Calculated properties

B3LYP-D4/C-PCM with no outer waters predicts that [Zr(C3H3O4)(OH)(H2O)5]²⁺(aq) (dodecahedral, singlet, ligand bound by 2 carboxyl O, protonated at carboxyl O; ligand, in any protonation state: malonate) has a O-H bond length of the most positive H of 0.972 Å, a zero-point energy of 536.6 kJ/mol and a coordination number of Zr of 8. HSE06 gives HfOs2 Laves phase (r2SCAN structure) a mean Fermi velocity of 3.25 ×10⁵ m/s.